DFT results

formula, case, functional, remark, isotropic ¹¹⁵In HFCC [MHz], smallest-magnitude principal value of the ¹¹⁵In hyperfine tensor [MHz], ¹¹⁵In HFCC (intermediate-magnitude principal component) [MHz], ¹¹⁵In hyperfine interaction along the principal axis of strongest coupling [MHz]
amorphous-phase InGaZnO4, "In atom (neighbours O at 2.08, 2.12, 2.23, 2.33 and 2.35 Å; nearest metal Ga at 2.83 Å; 3.31 Å from the defect) with the most spin in its sphere at an O vacancy holding one H (charge 0; as H on metal; the missing O was bonded to 1 In, 2 Ga and 1 Zn; nearest metals Ga at 1.8 Å, Zn at 2.1 Å, In at 2.3 Å, Ga at 2.4 Å and In at 3.3 Å)", DFT-r2SCAN, not checked against measurements; a learned potential made the glass; it may ionize in a larger cell; this method's Ga and In couplings were 30 to 70% too small in two measured radicals; the isotropic part lacks core polarization; this form is never the stable one in HSE06, 3241, 3182, 3186, 3354